Computed values

anatase TiO2 in I41/amd, Ag on Ti's site by r2SCAN with HSE06 band edges (remark: a further charge may be stable) → upper limit of the stable charge-state range 1 e
MgZn7Se8 in F-43m, nitrogen on the selenium site, an ordered alloy, on the 16e site with 3 Zn + 1 Mg neighbours at a mean 2.47 Å by DD-RSH-CAM (remark: a charge may not be stable; a lower state may be missing; a further charge may be stable; this method missed its lab check) → upper limit of the stable charge-state range 2 e
MgZnSe2 in P-4m2, interstitial Fe, an ordered alloy by HSE06 (remark: a lower state may be missing; a further charge may be stable; this method missed its lab check) → upper limit of the stable charge-state range 2 e, lowest stable charge state 0.00 e
CuAu-I GaAlAs2, potassium on the gallium site, an ordered alloy by r2SCAN with HSE06 band edges (remark: a further charge may be stable) → upper limit of the stable charge-state range 1 e, lowest stable charge state -2 e
Ge4SeS3 in P-1, tantalum on the germanium site, an ordered alloy, on the 2i site with 3 S neighbours at a mean 2.44 Å by HSE06 (remark: a charge may not be stable) → upper limit of the stable charge-state range 3 e, lowest stable charge state -2 e
Al8SbAs7 in F-43m, iron on the aluminum site, an ordered alloy, on the 16e site with 3 As + 1 Sb neighbours at a mean 2.49 Å by HSE06 (remark: a further charge may be stable; this method missed its lab check) → upper limit of the stable charge-state range 0.00 e, lowest stable charge state -1 e
an adatom of Nb on free-standing monolayer 2H-MoS2 by HSE06 → largest stable q (signed) 2 e, most negative stable charge state 0.00 e
2H-MoSe2, lead on the molybdenum site by r2SCAN+rVV10 with HSE06 band edges (remark: a further charge may be stable; a charge may not be stable) → upper limit of the stable charge-state range 1 e
ScAl7N8 in Cm, Pd on Al's site, an ordered alloy, on the 2a site with 4 N neighbours at a mean 1.91 Å by r2SCAN with HSE06 band edges → upper limit of the stable charge-state range 2 e, lowest stable charge state -3 e
galena (PbS) in Fm-3m, palladium on the lead site by r2SCAN+rVV10 with HSE06 band edges (remark: this method missed its lab check) → upper limit of the stable charge-state range 0.00 e, lowest stable charge state -2 e
HfZrO4 in P2_1, cadmium on the hafnium site, an ordered alloy by HSE06 (remark: a further charge may be stable) → upper limit of the stable charge-state range 0.00 e, lowest stable charge state -2 e
In4AsP3 in P-43m, interstitial platinum atom, an ordered alloy by HSE06 (remark: a lower state may be missing; this method missed its lab check) → upper limit of the stable charge-state range 1 e, lowest stable charge state 0.00 e
corundum-type Ga2O3, beryllium on the gallium site by r2SCAN with HSE06 band edges (remark: the carriers may be the host's own; a charge may not be stable; a further charge may be stable; this method missed its lab check) → upper limit of the stable charge-state range 3 e
BiSbTe3 in P2/m, ruthenium on the antimony site, an ordered alloy by HSE06 (remark: this method missed its lab check) → upper limit of the stable charge-state range 0.00 e, lowest stable charge state -1 e
Ga3AlP4 in P-43m, interstitial silicon atom, an ordered alloy by DD-RSH-CAM (remark: a lower state may be missing; the guest may have taken a host atom's site; a further charge may be stable; this method missed its lab check) → upper limit of the stable charge-state range 4 e
GaP, bromine on the phosphorus site by HSE06 → upper limit of the stable charge-state range 2 e, lowest stable charge state 0.00 e
Zn4SeS3 in P-43m, Fe on Zn's site, an ordered alloy by DD-RSH-CAM (remark: this method missed its lab check) → upper limit of the stable charge-state range 1 e, lowest stable charge state 0.00 e
paraguanajuatite (Bi2Se3), interstitial zinc atom by r2SCAN+rVV10 with HSE06 band edges (remark: a further charge may be stable; a lower state may be missing; this method missed its lab check) → upper limit of the stable charge-state range 2 e, lowest stable charge state 0.00 e
Mg3CdTe4 in P-43m, interstitial ruthenium atom, an ordered alloy by HSE06 (remark: a lower state may be missing; a further charge may be stable; this method missed its lab check) → upper limit of the stable charge-state range 2 e, lowest stable charge state -1 e
Zn2SnO4 in P4122, Mo on Zn's site, on the 4a site with 6 O neighbours at a mean 2.13 Å by DD-RSH-CAM (remark: a lower state may be missing; a further charge may be stable) → upper limit of the stable charge-state range 4 e, lowest stable charge state 0.00 e
Ga7AlAs8 in F-43m, interstitial fluorine atom, an ordered alloy by DD-RSH-CAM (remark: a lower state may be missing; this method missed its lab check) → upper limit of the stable charge-state range 1 e, lowest stable charge state -1 e
orthorhombic Sb2Se3 in Pnma, arsenic on the selenium site, on the 4c site with 5 Sb neighbours at a mean 3.00 Å by DD-RSH-CAM (remark: a further charge may be stable; this method missed its lab check) → upper limit of the stable charge-state range 5 e, lowest stable charge state -1 e
wurtzite CdS, platinum on the cadmium site by r2SCAN+rVV10 with HSE06 band edges → upper limit of the stable charge-state range 1 e, lowest stable charge state -1 e
normal spinel MgAl2O4, gadolinium on the aluminum site by r2SCAN with HSE06 band edges → upper limit of the stable charge-state range 1 e, lowest stable charge state 0.00 e
B4C in Cm, interstitial palladium atom by r2SCAN with HSE06 band edges (remark: a lower state may be missing) → upper limit of the stable charge-state range 2 e, lowest stable charge state -2 e
MgZn3Se4 in P-43m, interstitial titanium atom, an ordered alloy by DD-RSH-CAM (remark: a lower state may be missing; a further charge may be stable; this method missed its lab check) → upper limit of the stable charge-state range 3 e, lowest stable charge state 0.00 e
ZnTe, scandium on the zinc site by r2SCAN+rVV10 with HSE06 band edges (remark: this method missed its lab check) → upper limit of the stable charge-state range 1 e, lowest stable charge state -1 e
Al2SbAs in P-4m2, hydrogen on the arsenic site, an ordered alloy by r2SCAN+rVV10 with HSE06 band edges (remark: a lower state may be missing) → upper limit of the stable charge-state range 2 e
In3AlAs4 in P-43m, lithium on the indium site, an ordered alloy by DD-RSH-CAM → upper limit of the stable charge-state range 0.00 e, lowest stable charge state -2 e
ZrSiO4 in I41/amd, K on Si's site by HSE06 → upper limit of the stable charge-state range 2 e, lowest stable charge state -3 e
MgZnO2 in Pmc2_1, sodium on the zinc site, an ordered alloy by DD-RSH-CAM (remark: a further charge may be stable; this method missed its lab check) → upper limit of the stable charge-state range 1 e, lowest stable charge state -1 e
tetragonal BaTiO3 in P4mm, copper on the titanium site by r2SCAN with HSE06 band edges (remark: the perfect host is probably unstable at 0 K; this method missed its lab check) → upper limit of the stable charge-state range 1 e